Calculated properties

| crystal | system | functional | remark | segregation energy from a substitutional site in bulk Cu (negative if bound) (most stable site) [eV] |
|---|---|---|---|---|
| Ta segregated at the Σ7 (321)[$\bar{1}$11] symmetric tilt grain boundary in fcc Cu | solute concentration at the boundary of 1 atom/0.96 nm² | PBEsol | the same calculation in r2SCAN missed its lab check | -0.79 |